Computed values

[TeCl5]⁻ in aqueous solution, square pyramidal, singlet; B3LYP-D4/C-PCM with 12 explicit outer waters; average tellurium–chlorine bond length 2.527 Å; count of donated hydrogen bonds to outer-sphere water 0.00; H-bond count with outer waters (solute as acceptor) 4